Formula	Case	Functional	Remark	Result
a-InGaZnO₄ (low density, 5.53 g/cc)	O atom (bonded to 1 In and 2 Ga; 3.21 Å from the defect) at interstitial H (charge -1; as H on metal; nearest metals In at 1.8 Å, In at 2.1 Å, Zn at 2.9 Å, In at 3.4 Å and In at 3.5 Å)	LAK on r²SCAN geometries	such values missed their lab check; a learned potential made the glass; usually not the lowest form at this charge	¹⁷O quadrupolar coupling constant C_Q 5.29 MHz
amorphous InGaZnO_x (In/Ga/Zn molar ratio 2/1/2)	O atom (bonded to 3 In and 1 Ga at 1.84 to 2.50 Å), defect-free, melt-quenched sample 3	r²SCAN with semicore states	such values missed their lab check; a learned potential made the glass	¹⁷O quadrupolar coupling constant C_Q -4.51 MHz
amorphous InGaZnO_x (In/Ga/Zn molar ratio 2/2/1)	O atom (bonded to 4 In; to 4 In and 1 Ga without the defect; 2.98 Å from the defect) at interstitial H (charge -1; as a hydroxyl; nearest metals Zn at 2.6 Å, In at 2.7 Å, In at 2.8 Å, In at 3.0 Å and Ga at 3.2 Å)	r2SCAN	such values missed their lab check; a learned potential made the glass; metals trap two of the electrons, and in HSE06 such forms are almost never as stable as charge +1; includes a lasting rearrangement of the glass	¹⁷O quadrupolar coupling constant C_Q 4.95 MHz; ηQ 0.45
amorphous In-Ga-Zn oxide (In:Ga:Zn = 1:1:4)	O atom (bonded to 1 Ga and 3 Zn; 3.42 Å from the defect) at interstitial H (charge +1; as a hydroxyl; nearest metals Zn at 2.3 Å, Zn at 2.5 Å, Zn at 2.5 Å, In at 2.6 Å and Ga at 2.7 Å)	r2SCAN	such values missed their lab check; a learned potential made the glass	¹⁷O quadrupolar coupling constant C_Q 1.95 MHz; ηQ 0.42
amorphous Ga-Zn oxide (Ga:Zn = 1:1)	O atom (bonded to 3 Ga; 3.05 Å from the defect) at an O vacancy holding one H (charge -1; as H on metal; the missing O was bonded to 2 Ga and 1 Zn; nearest metals Ga at 1.9 Å, Zn at 1.9 Å, Ga at 2.4 Å, Zn at 3.2 Å and Ga at 3.3 Å)	HSE06 on r²SCAN geometries	such values missed their lab check; a learned potential made the glass; metals trap two of the electrons, and in HSE06 such forms are almost never as stable as charge +1	¹⁷O quadrupolar coupling constant C_Q 6.41 MHz
In-Zn-O in the amorphous phase (In:Zn at. ratio 5:1)	O atom (bonded to 3 In; 1.34 Å from the defect) at interstitial H (charge -1; as a hydroxyl; nearest metals In at 2.7 Å, In at 2.8 Å, In at 2.8 Å, In at 2.8 Å and In at 2.9 Å)	r2SCAN	such values missed their lab check; a learned potential made the glass; metals trap two of the electrons, and in HSE06 such forms are almost never as stable as charge +1; includes a lasting rearrangement of the glass; the sign means little, as η is near 1	¹⁷O quadrupolar coupling constant C_Q 1.31 MHz; ηQ 0.96
amorphous In-Ga oxide (In:Ga = 3:1)	O atom (bonded to 2 In and 1 Ga; 2.55 Å from the defect) at interstitial H (charge -1; as a hydroxyl; nearest metals In at 2.6 Å, Ga at 2.8 Å, Ga at 2.8 Å, In at 2.9 Å and Ga at 3.0 Å)	LAK on r²SCAN geometries	such values missed their lab check; a learned potential made the glass; it may ionize in a larger cell; metals trap two of the electrons, and in HSE06 such forms are almost never as stable as charge +1	¹⁷O quadrupolar coupling constant C_Q -1.36 MHz
amorphous Ga2O3	O atom (bonded to 4 Ga; 2.21 Å from the defect) at an O vacancy holding two H (charge 0; as two H on metals; the missing O was bonded to 3 Ga; nearest metals Ga at 1.7 Å, Ga at 1.9 Å, Ga at 2.1 Å, Ga at 2.9 Å and Ga at 3.2 Å)	HSE06 on r²SCAN geometries	such values missed their lab check; a learned potential made the glass	¹⁷O quadrupolar coupling constant C_Q 3.95 MHz
amorphous In-Ga-Zn oxide (In:Ga:Zn = 2:1:1)	O atom (bonded to 2 In and 1 Zn at 1.94 to 2.18 Å), defect-free, quenched sample 5	r²SCAN with semicore states	such values missed their lab check; a learned potential made the glass; the sign means little, as η is near 1	¹⁷O quadrupolar coupling constant C_Q 5.15 MHz
In-Zn-O in the amorphous phase (In:Zn at. ratio 1:2)	O atom (bonded to 2 In and 2 Zn; 3.03 Å from the defect) at an O vacancy (charge 0; the missing O was bonded to 2 In and 2 Zn; nearest metals Zn at 1.7 Å, In at 1.8 Å, In at 2.1 Å, Zn at 2.9 Å and Zn at 3.5 Å)	HSE06 on r²SCAN geometries	such values missed their lab check; a learned potential made the glass; it may ionize in a larger cell	¹⁷O quadrupolar coupling constant C_Q 1.65 MHz
amorphous In-Ga-Zn oxide (In:Ga:Zn = 4:2:3)	O atom (bonded to 1 In and 2 Ga at 1.85 to 2.08 Å), defect-free, quenched sample 4	r2SCAN	such values missed their lab check; a learned potential made the glass	¹⁷O quadrupolar coupling constant C_Q 6.50 MHz; ηQ 0.10
Ga-Zn-O in the amorphous phase (Ga:Zn at. ratio 1:2)	O atom (bonded to 2 Ga and 2 Zn; 3.41 Å from the defect) at an O vacancy (charge +2; the missing O was bonded to 1 Ga and 2 Zn; nearest metals Zn at 2.5 Å, Zn at 2.5 Å, Ga at 2.9 Å, Ga at 3.1 Å and Ga at 3.4 Å)	r2SCAN	such values missed their lab check; a learned potential made the glass; includes a lasting rearrangement of the glass	¹⁷O quadrupolar coupling constant C_Q 4.56 MHz; ηQ 0.27